First-principles data

According to DFT-PBEsol, anatase HfO₂ has a relative total energy (Pbca phase taken as zero) of 30.24 meV atom⁻¹.